Calculated properties

| Formula | Case | Method | Remark | Areal density of Ti(film)–O(electrode) contacts [per nm²] | Closest Ti(film)···O(electrode) contact [angstrom] | Average contact length d_avg from titanium in the film to oxygen in the electrode [angstrom] | Areal density of O(film)–Sr(electrode) contacts [per nm²] | Closest O(film)···Sr(electrode) contact [angstrom] | Average contact length d_avg from oxygen in the film to strontium in the electrode [angstrom] |
|---|---|---|---|---|---|---|---|---|---|
| shorted capacitor of tetragonal (P4mm) PbTiO3 (001) on SrO-ended SrRuO3(001) and under SrO-ended SrVO3(001) | 17 cation planes thick, ending in TiO2, cubic perovskite SrRuO3 and cubic perovskite SrVO3 strained to fit the film, abrupt single-domain model, polarized away from the top interface, reached by spontaneous reversal from the opposite polarity, at the interface that the polarization points toward | r2SCAN+rVV10 | not checked against measurements; the film reconstructed here | 6.6 | 1.81 | 1.81 | 26.6 | 2.96 | 2.96 |